Computed values

1. loss of H⁺ from [WO(O$_2$)$_2$(OH)(H$_2$O)]⁻ to give [WO(O$_2$)$_2$(OH)$_2$]²⁻ in aqueous solution, ligand, in any protonation state: peroxide: ωB97M-V/SMD//B3LYP-D4 with 12 explicit outer waters (remark: this method missed its lab check; the method's mean absolute error on like measurements is 1.6 log units) pKa at 25 °C 11.2, standard Gibbs energy of reaction at 25 °C 63.9 kJ/mol
2. the aqueous equilibrium N2H6²⁺ ⇌ N2H5⁺ + H⁺, ligand, in any protonation state: hydrazine: ωB97M-V/SMD//B3LYP-D4 with 12 explicit outer waters (remark: the method's mean absolute error on like measurements is 1.1 log units) pKa at 25 °C -1.2, standard Gibbs energy of reaction at 25 °C -6.6 kJ/mol
3. reaction [Ba(HO$_2$)(H$_2$O)$_8$]⁺ ⇌ [Ba(HO$_2$)(OH)(H$_2$O)$_6$] + H$_2$O + H⁺ in aqueous solution, ligand, in any protonation state: peroxide: LC-ωPBE-D3(BJ)/SMD//B3LYP-D4 with no outer waters and a literature proton hydration energy (remark: the same calculation in ωB97M-V/SMD missed its lab check; the method's mean absolute error on like measurements is 4.1 log units) pKa at 25 °C 16.9
4. the aqueous equilibrium [Si(C2H4NO2)(OH)4]⁻ + H2O ⇌ [Si(C2H4NO2)(OH)5]²⁻ + H⁺, ligand, in any protonation state: glycinate: r2SCAN-D4/SMD//B3LYP-D4 with 12 explicit outer waters (remark: the same calculation in ωB97M-V/SMD missed its lab check; the method's mean absolute error on like measurements is 2.6 log units) pKa at 25 °C 11.5
5. reaction [Al(NH$_2$OH)(H$_2$O)$_5$]³⁺ ⇌ [Al(NH$_2$OH)(OH)(H$_2$O)$_4$]²⁺ + H⁺ in aqueous solution, ligand, in any protonation state: hydroxylamine: r2SCAN-D4/SMD//B3LYP-D4 with 12 explicit outer waters (remark: the same calculation in ωB97M-V/SMD missed its lab check; the method's mean absolute error on like measurements is 2.6 log units) pKa at 25 °C 4.5
6. acid dissociation C$_6$H$_{16}$NO$_3$⁺ ⇌ C$_6$H$_{15}$NO$_3$ + H⁺ in water, ligand, in any protonation state: triethanolamine: r2SCAN-D4/SMD//B3LYP-D4 with 12 explicit outer waters (remark: the method's mean absolute error on like measurements is 2.0 log units) pKa at 25 °C 9.1
7. HSO$_4$⁻ = SO$_4$²⁻ + H⁺ in water, ligand, in any protonation state: sulfate: ωB97M-V/SMD//B3LYP-D4 with no outer waters and a literature proton hydration energy (remark: this method missed its lab check; the method's mean absolute error on like measurements is 3.0 log units) pKa at 25 °C 6.0, standard Gibbs energy of reaction at 25 °C 34.2 kJ/mol
8. ionization of [Ru(C$_3$H$_3$O$_4$)(H$_2$O)$_4$]²⁺ in water to H⁺ and the conjugate base [Ru(C$_3$H$_2$O$_4$)(H$_2$O)$_4$]⁺, ligand, in any protonation state: malonate: LC-ωPBE-D3(BJ)/SMD//B3LYP-D4 with no outer waters and a literature proton hydration energy (remark: the same calculation in ωB97M-V/SMD missed its lab check; the method's mean absolute error on like measurements is 4.1 log units) pKa at 25 °C -3.0